With r²SCAN, we obtain for the (001) surface of TiSnO4 in Pmn21 an E_surf of 1.21 J/m². Calculations on the (31-1) facet of LiCd2InSe4 in Cm, No. 8 with r²SCAN yield an E_surf of 0.39 J/m². Calculations on the (101) facet of CuHg2AlTe4 in I-42m, No. 121 with r²SCAN yield an E_surf of 0.25 J/m². Calculations on the (100) facet of beta-NaFeO2-type CdGeN2 with r²SCAN yield an E_surf of 1.48 J/m². With r²SCAN, we obtain for the (102) facet of W3Cr5 in Amm2, No. 38 an E_surf of 3.24 J/m². With r²SCAN, we obtain for the (01-12) facet of CaSbO3 in R3, No. 146 (remark: may be polar) an E_surf of 0.55 J/m². Calculations on the (110) surface of SrAg8Al4 in I4/mmm with r²SCAN yield an E_surf of 1.01 J/m². With r²SCAN, we obtain for the (210) surface of HfMoZn4 in F-43m an E_surf of 2.08 J/m². Calculations on the (013) facet of TaFeSi in Pnma, No. 62 with r²SCAN yield an E_surf of 2.56 J/m². With r²SCAN, we obtain for the (100) facet of Na2BaSnS4 in I-42m, No. 121 an E_surf of 0.41 J/m². With r2SCAN+rVV10, we obtain for the (01-14) facet of Y3Zn2Al in P-3m1, No. 164 an E_surf of 1.34 J/m². Calculations on the (010) facet of SrBiO2(NO3) in Cmcm, No. 63 with r²SCAN yield an E_surf of 0.47 J/m². Calculations on the (01-12) facet of BaSr7Al12O24Se2 in R3m, No. 160 with r²SCAN (remark: may be polar) yield an E_surf of 1.22 J/m². With r2SCAN+rVV10, we obtain for the (211) facet of YIrCu in Imma, No. 74 an E_surf of 1.91 J/m². Calculations on the (001) facet of Sn16Sb(BF4)7F28 in Cm, No. 8 with r2SCAN+rVV10 yield an E_surf of 0.15 J/m². Calculations on the (301) facet of YRhO3 in Pnma, No. 62 with r²SCAN (remark: may be polar) yield an E_surf of 1.96 J/m².